Simulation summary

Rh(CH$_{2}$CHCH$_{2}$)(CO)* on Rh(211) was studied in rev-vdW-DF2, where its shortest Rh-Rh bond length at the adsorbate/surface interface equals 2.58 angstrom, its shortest interfacial C–Rh bond, adsorbate C to surface Rh equals 2.00 angstrom, its longest intra-adsorbate Rh-C bond length equals 2.43 angstrom, its maximum C–C bond distance in the adsorbate equals 1.45 angstrom and its d_C–O of the adsorbed species equals 1.18 angstrom.